DFT results

According to BEEF-vdW, rhombohedral AuGeP (R3m, no. 160) has an E$_{form}$ of -0.12 eV/atom.
According to r2SCAN+D3(BJ), trigonal HfMo$_2$O$_8$ (P$\bar{3}$m1, no. 164) has an E$_{form}$ of -2.55 eV/atom.